Within r²SCAN+rVV10, MoCl5 adsorbed on a full inhibitor layer of butanethiol (bound by BuSH → C4H9S* + H*; 0.7 per nm²) on dried a-SiO2 with strained, exposed Si sites and 1.4 free OH/nm² (slab cell with a surface area of 1.45 nm²) (remark: not checked against measurements; one patch of a glass that a learned potential made; the slab has a lower form) is found to have a molecular E_ads, negative for exothermic adsorption of -0.95 eV.
A Zr atom (bonded to 7 O at 2.04 to 2.36 Å; 0.3 Å into the amorphous ZrO2 from the interface) in a stack of amorphous SiO2 capped with amorphous ZrO2 was studied in hybrid DFT (HSE06) (remark: one small model of the interface), where its ground-state IAO charge of Zr equals 1.68 e.
Within DD-RSH-CAM, interstitial O in GaAl7N8 [Cm] (an ordered alloy) (remark: a lower state may be missing; this method missed its lab check on levels) is found to have a ZPL energy for electron capture by the +1 charge state of 4.25 eV, a Franck-Condon shift d_FC for capture of an electron by a center of charge +1 of 1.36 eV, an average phonon energy for electron capture in charge state +1 of 83 meV, a classical electron capture barrier ΔE_b (initial charge +1) of 1.52 eV, a PL band maximum ħω_max for radiative capture of a CBM electron in charge state +1 of 2.88 eV and a full width at half maximum of the emission band at room temperature for electron capture at charge +1 of 0.83 eV.
wurtzite GaN with Y on 16.7% of the cation sites ((0001) film at +3% biaxial strain, one quasi-random Ga40Y8N48 cell, uniform polarization reversal through the layered hexagonal structure) was studied in HSE06 on r²SCAN+rVV10 geometries (remark: not checked against measurements), where its switching barrier E_b equals 328.5 meV per formula unit.
Within r²SCAN+rVV10//rev-vdW-DF2, the reaction Ru(Me-amd)* → Ru* + Me-amd* on Ru(10-11) (Me-amd: N,N'-dimethylacetamidinate) (remark: the same calculation in rev-vdW-DF2 missed its lab check) is found to have an activation energy from the adsorbed reactant of 0.54 eV.
polar orthorhombic (Pca21) ZrO2 with Ba on 3.12% of the cation sites and compensating vacancies on 1.56% of the O sites ((111) film at -1% biaxial strain, one quasi-random Zr31BaO63 cell, single domain, axis 1 the long one and 3 along the polarization as counted from fluorite) was studied in DFT (r2SCAN) (remark: not checked against measurements), where its stiffness coefficient C11 equals 363 GPa, its stiffness coefficient C22 equals 355 GPa, its stiffness coefficient C33 equals 357 GPa, its stiffness coefficient C23 equals 118 GPa, its stiffness coefficient C13 equals 109 GPa and its stiffness coefficient C12 equals 138 GPa.
La2Ni5C3 [P4/mbm] (r2SCAN structure) was studied in r²SCAN + Boltzmann transport with a constant mean free path (remark: not checked against measurements), where its three-axis average of the transverse orbital MR at a field-mean free path product of 100 T nm equals 4.2 %, its three-axis average of the transverse orbital MR at a field-mean free path product of 1000 T nm equals 110 %, its orbital magnetoresistance with field parallel to current (average of three axes, B times mean free path = 100 T nm) equals 1.6 % and its orbital magnetoresistance with field parallel to current (average of three axes, B times mean free path = 1000 T nm) equals 18 %.
Within rev-vdW-DF2, an antiparallel bilayer of H-WTe2 on H-MoTe2 in AbA BaB stacking (stacking order: bottom → top, anions: uppercase, in-plane lattices: strained to match) (remark: not checked against measurements; sensitive to the choice of valence shells) is found to have a vdW gap d_vdW (atomic plane to atomic plane) of 3.403 Å.